## single Bi atom on freestanding 1H-NbS2 monolayer with one S vacancy in the top S layer, adsorbed from above
rev-vdW-DF2 results
shortest Bi-S distance: 2.86 Å